Computed values

HSE06 on r2SCAN geometries predicts that an H atom (of a hydroxyl; nearest O at 0.969 and 2.42 Å; its O has Ga at 2.11 Å (which has 5 O), Zn at 2.11 Å (6 O), In at 2.19 Å (5 O)) at interstitial H (charge +1; as a hydroxyl; nearest metals Ga at 2.6 Å, In at 2.6 Å, Zn at 2.6 Å, Zn at 2.9 Å and Ga at 3.2 Å) in InGaZnO$_{4}$ in the amorphous phase (remark: such values missed their lab check, which had only other elements; a learned potential made the glass; includes a lasting rearrangement of the glass) has a ²H NMR quadrupolar coupling parameter C_Q of 0.292 MHz and an asymmetry parameter η of the electric field gradient tensor of 0.04.